{"formula": "Hf4AgCu", "sg": "C2/m", "case": "(100) surface, 17.0 Å film", "xc": "LDA", "remark": "doubtful: it includes the strain energy of another functional's geometry", "specific surface energy [J/m²]": 3.16}
{"formula": "sinoite (Si₂N₂O)", "case": "(110) surface plane, 18.9 Å film", "xc": "SCAN", "remark": "doubtful: it includes the strain energy of another functional's geometry", "specific surface energy [J/m²]": 2.02}